{"compound": "amorphous Al2O3 with 7.2 OH/nm²", "system": "acetylacetone (enol) adsorbed, surface cell area 1.11 nm²", "method": "r2SCAN+rVV10", "remark": "not checked against measurements; one patch of a glass that a learned potential made; the slab has a lower form", "energy change on adsorption of the intact molecule (negative if bound) [eV]": -1.44}